DFT results

Crystal, Space group, System, Method, Remark, Migration barrier for diffusion within the (010) plane (without zero-point energy) [eV], Migration barrier for diffusion within the (010) plane (with zero-point energy from r2SCAN) [eV]
ZrSi2, Cmcm, C migration by the interstitial mechanism, r²SCAN+rVV10 on rescaled r²SCAN geometries, "not checked against measurements; the barrier within one plane is at rougher settings; one hop wasn't confirmed by a DFT saddle, so a barrier may be higher", 1.21, 1.17